DFT results

RuNb2P3 in R32, rhombohedral was studied in r²SCAN, where its ρ_calc equals 6.93 g/cc, its E_hull (compound itself excluded from the hull) equals 117 meV/atom, its E_coh per atom equals 5.73 eV per atom and its total DOS at the Fermi energy equals 0.34 per eV per atom.

Mo4BP3 in Cmcm was studied in r²SCAN, where its ρ_calc equals 7.57 g/cc, its E_hull (compound itself excluded from the hull) equals 83 meV/atom, its E_coh per atom equals 5.44 eV per atom and its total DOS at the Fermi energy equals 0.46 per eV per atom.

Within r2SCAN+U, Li2Co2S3O12 in I-4, tetragonal is found to have a ρ_calc of 2.75 g/cc and an E_hull (compound itself excluded from the hull) of 42 meV/atom.

Within r²SCAN, WCdPb2O6 in Pc, monoclinic is found to have a ρ_calc of 9.35 g/cc, an E_hull (compound itself excluded from the hull) of 6 meV/atom and an E_coh per atom of 4.92 eV per atom.

In2TiBr6 in Fm-3m was studied in r2SCAN+rVV10, where its ρ_calc equals 4.73 g/cc, its E_hull (compound itself excluded from the hull) equals 21 meV/atom and its E_coh per atom equals 3.20 eV per atom.

PbCuF6 in P-1 was studied in r²SCAN, where its ρ_calc equals 5.80 g/cc, its E_hull (compound itself excluded from the hull) equals -4 meV/atom and its E_coh per atom equals 3.49 eV per atom.

Within r²SCAN, Fe3AuN in Pm-3m is found to have a ρ_calc of 10.75 g/cc, an E_hull (compound itself excluded from the hull) of -13 meV/atom, an E_coh per atom of 4.53 eV per atom and a total DOS at the Fermi energy of 0.48 per eV per atom.

CaTlI3 in Cmcm, orthorhombic was studied in r2SCAN+rVV10, where its ρ_calc equals 5.33 g/cc, its E_hull (compound itself excluded from the hull) equals -2 meV/atom and its E_coh per atom equals 3.19 eV per atom.